compound; symmetry; method; remark; net magnetization [μ_B/atom]
Ca2 Mn1 O6 Ta1; P2_1/m; DFT (r2SCAN); -; 0.00
Lu5 Si4; P4_12_12; DFT (r2SCAN); -; 0.00
Ag3 Sn1 Te3; R-3; DFT (r2SCAN); -; 0.00
Mg1 O3 Zn2; Cmc2_1; DFT (r2SCAN); -; 0.00
Hg8 Mg8 Se31 Te1 Zn16; Cm; HSEsol; -; 0.00
Zr4PdCu3; Pmm2; DFT (r2SCAN); the magnetic order is undecided; 0.00
Fe3 Pd4; C2/m; DFT (r2SCAN); -; 1.51
Bi1 Er1 O3; R3c; hybrid DFT (HSE06); 4f moments left out; 0.00